Calculated properties

* amorphous multicomponent oxide with In, Ga and Zn cations in a mole ratio of 4:2:3, In atom (neighbours O at 2.03, 2.16, 2.28, 2.34 and 2.38 Å; H at 1.87 Å; nearest metal In at 3.17 Å; 1.87 Å from the defect) at interstitial H (charge -1; as H on metal; nearest metals In at 1.9 Å, In at 1.9 Å, Ga at 2.8 Å, Ga at 2.9 Å and In at 3.2 Å): LAK ΔSCF on r2SCAN geometries (remark: not checked against measurements; a learned potential made the glass; usually not the lowest form at this charge; without the cell's charged background, about 0.2 eV higher per unit of positive charge) core-level In 3d binding-energy shift (relative to its element's mean in the defect-free film) 0.08 eV
* SiHOH* dissociation into OH* and SiH* on Ru(10-11): rev-vdW-DF2 (remark: not checked against measurements) reaction energy (each species adsorbed separately) -0.12 eV
* self-supporting (101)-cut sheet of tetragonal anatase (I41/amd) TiO2 made up of 4 layers of cations, under -2% biaxial strain, clean surfaces: r2SCAN+rVV10 (remark: not checked against measurements) in-plane stress along the cell's 3.70 Å edge (of the equally strained bulk crystal, positive if tensile) -7.64 GPa, in-plane stress perpendicular to the cell's 3.70 Å edge (of the equally strained bulk crystal, positive if tensile) -4.35 GPa, in-plane shear stress magnitude along the cell's 3.70 Å edge (of the equally strained bulk crystal) 0.01 GPa, surface stress along the cell's 3.70 Å edge (positive if tensile) 2.24 N/m, surface stress perpendicular to the cell's 3.70 Å edge (positive if tensile) -0.86 N/m, magnitude of the shear surface stress along the cell's 3.70 Å edge 0.00 N/m
* amorphous In-Ga-Zn oxide (In:Ga:Zn = 1:3:6), O atom (bonded to 4 Zn at 1.91 to 2.02 Å), defect-free, quenched sample 3: r2SCAN with semicore states (remark: such values missed their lab check; a learned potential made the glass) quadrupole coupling C_Q of ¹⁷O -1.80 MHz
* otherwise H-covered Ge(110), band of the bend of GeH bonded to three Ge (2 modes per cell) at the reacting site before the step SiH3CH3(g) → SiH2CH3* + H* (at two bonded surface atoms (bare Ge and bare Ge)), 1.4 nm² cell: rev-vdW-DF2 (remark: not checked against measurements) infrared intensity (per cell, field normal to the surface) 1.7 km/mol
* zinc-blende InSb [F-43m], Zn(In) center, using elemental reference phases for the atomic chemical potentials: hybrid DFT (HSE06) (remark: an unsure finite-size correction; not checked against measurements) formation energy with Fermi level in mid gap 0.40 eV, most stable charge with Fermi level in mid gap -1 e, formation energy with Fermi level at valence band top (charge -1) 0.58 eV
* bare Mo(110) surface, reaction [S]* + MoO2Cl2 → Cl* + [S]MoO2Cl* at a full inhibitor layer of hexanethiol (bound by HexSH → C6H13* + S* + ½ H2; 2.6 per nm²), A = 1.54 nm² per cell: optB88-vdW//r2SCAN+rVV10 (remark: not checked against measurements; from a constrained structure, not a true saddle) transition-state energy (relative to the separated reactants) -1.90 eV, activation barrier (from the adsorbed state) 0.38 eV
* gaseous SiF2BrI, name: bromodifluoroiodosilane: ωB97M-V without VV10//ωB97X-D3(BJ) dipole moment 1.09 D
* BI/Cu(111): optB88-vdW//rev-vdW-DF2 (remark: the same calculation in rev-vdW-DF2 missed its lab check) formation energy (against BH3(g), HI(g) and H2(g)) -1.09 eV
* amorphous In-Zn oxide (In:Zn = 1:2), O atom (bonded to 1 In and 3 Zn; 3.02 Å from the defect) at an O vacancy (charge +2; the missing O was bonded to 1 In and 3 Zn; nearest metals Zn at 2.0 Å, Zn at 2.2 Å, In at 2.4 Å, Zn at 2.7 Å and Zn at 3.3 Å): HSE06 on r2SCAN geometries (remark: such values missed their lab check; a learned potential made the glass; includes a lasting rearrangement of the glass) quadrupole coupling C_Q of ¹⁷O 5.04 MHz
* InGaZnO4 [P2/m], Hf(In)–F(i) complex, ordered cations, ground-state configuration in each charge state: DD-r2SCAN (remark: not checked against measurements) relaxation volume (charge 0) 2.7 Å³, slope of the formation energy with tensile biaxial strain in the (001) plane (charge 0) -114 meV/%, slope of the formation energy with tensile strain under uniaxial stress along [100] (charge 0) -41 meV/%
* isolated neutral F–Na atom pair, most stable electronic state found: scalar-relativistic r2SCAN highest occupied orbital energy (1.4 Å apart) -4.90 eV, highest occupied orbital energy (1.5 Å apart) -5.29 eV
* tetragonal P42/nmc phase of Hf0.5Zr0.5O2 with Gd (6.25% of cation sites) and Ge (3.12% of cation sites), charge-balanced by vacancies on 1.56% of the O sublattice, fully relaxed, single Zr15Hf14Gd2GeO63 SQS: DFT (LDA) (remark: not checked against measurements) shortest edge of the pseudocubic cell 5.042 Å, middle edge of the pseudocubic cell 5.043 Å, longest edge of the pseudocubic cell 5.092 Å
* EtOH adsorbed on β-Si3N4(0001) with 6.0 F and 6.0 NH per nm², coverage 0.67 × 10¹⁴ cm⁻², molecular state: r2SCAN+rVV10 shortest hydrogen bond (O-H···F, from the adsorbate's H to the acceptor) 1.95 Å
* gas-phase AlH3(PH3) fragmentation yielding AlH3 and PH3: B2GP-PLYP-D3(BJ)//ωB97X-D3(BJ) (remark: not checked against measurements) bond dissociation energy at 0 K 0.58 eV
* Al0.75Sc0.25N in the flat-layer P6_3/mmc-type hexagonal structure (planarity imposed), 16.7% of cation sites occupied by Y, fully relaxed, single Al28Sc12Y8N48 SQS: HSE06 on r2SCAN+rVV10 geometries (remark: this method missed its lab check) computed band gap (counting any defect levels) 2.51 eV
* Si2N2O [Cmc2_1], Ti(Si) center, charge -2, spin 1, about C1 symmetry, nucleus: Si with 3 N at 1.64 to 1.75 Å and 1 O at 1.65 Å, 3.13 Å from the atom with the most spin: hybrid DFT (HSE06) (remark: this charge is never the stable one; the ground state is unsure) net spin on the atom (in its Voronoi cell) 0.016 electrons, net s spin on the atom (in its PAW sphere) 0.003 electrons, net p spin on the atom (in its PAW sphere) 0.005 electrons, net d spin on the atom (in its PAW sphere) 0.003 electrons
* HfZrO4 [Cmmm], C(Zr) center, using elemental reference phases for the atomic chemical potentials: r2SCAN with HSE06 band edges (remark: not checked against measurements) formation energy with Fermi level in mid gap 9.68 eV, most stable charge with Fermi level in mid gap 0.00 e
* amorphous HfO2 surface bearing 6.7 OH groups per nm², reaction [C4H10O3Si]H* + HfCp(NMe2)3 → [C4H10O3Si]Hf(C5H5)(NMe2)2* + HNMe2 (HfCp(NMe2)3 = (cyclopentadienyl)tris(dimethylamido)hafnium) at a full inhibitor layer of butyltrihydroxysilane (bound by Si(nBu)(OH)3 + OH* → SiC4H11O3* + H2O; 4.2 per nm²), in-plane cell area 1.19 nm², pressure of the gas 10 Pa: transition-state theory on HSE06-D3(BJ)//r2SCAN+rVV10 (remark: not checked against measurements; from a constrained structure, not a true saddle; one patch of a glass that a learned potential made; the reference layer relaxed to a lower form; the separated products may be too high; with estimated vibrations) log10 of the net rate per site in s⁻¹, ignoring competing reactions (150 °C) -6.2, log10 of the net rate per site in s⁻¹, ignoring competing reactions (250 °C) -6.4, log10 of the net rate per site in s⁻¹, ignoring competing reactions (350 °C) -6.5
* one Mg atom on free-standing monolayer h-BN with a four-atom hole (one N and its three neighbours) whose 6 rim atoms are replaced by O: RPBE on r2SCAN+rVV10 geometries (remark: not checked against measurements; the saddle is unconfirmed) barrier to pass through the sheet from where it lands 1.30 eV
* Ti(NH2)Cl2 adsorbate on the N/Ti-terminated TiN(100) facet: rev-vdW-DF2 N-H bond length within the adsorbate 1.02 Å
* an extra K atom in amorphous MgSiO3, Fermi level at mid-gap: r2SCAN+rVV10 on r2SCAN geometries (remark: not checked against measurements; a learned potential made the glass) most stable charge state 1 e
* antiparallel-stacked SnSe2 bilayer in the AbC AcB configuration, anion sites in capitals, lowest plane first, at a biaxial strain of +2%: rev-vdW-DF2 (remark: not checked against measurements) valence band maximum relative to the vacuum above -6.181 eV, conduction band minimum relative to the vacuum above -5.614 eV
* zinc-blende GaAs, Cl(As) center, 1E20 defects/cc, defect charge +2, free-carrier scattering off: HSE06 (partly with r2SCAN force constants) + T-matrix and Boltzmann transport (remark: the same calculation in r2SCAN missed its lab check on dopants that give free carriers; the defect's scattering is probably a little low; rough, as a distortion around the defect is nearly unstable) lattice thermal conductivity at 300 K (free paths limited by boundaries to 20 nm) 5.54 W/(m K), lattice thermal conductivity at 300 K (free paths limited by boundaries to 100 nm) 9.73 W/(m K), lattice thermal conductivity at 300 K (free paths limited by boundaries to 1000 nm) 14.0 W/(m K)